With DFT (PBE), we obtain for BeCaB (No. 187) a formation energy of 0.23 eV/atom.
With r2SCAN meta-GGA, we obtain for ReW2Si2 (No. 127) a formation energy of 0.04 eV/atom.